PBEsol+D3(BJ)-ATM predicts that Mg4Se3Te [Cm] has an ε∞ (isotropic average) of 5.027 and a long-wavelength index of refraction (isotropic average) of 2.242.
EV93 gives zinc metavanadate [Amm2] (biaxial ε∥ = +2%, (001) plane) an ε∞ (isotropic average) of 3.925 and a long-wavelength index of refraction (isotropic average) of 1.981.